[PBE] KYMn2O6 (space group P-6m2): volume = 12 Å³ per atom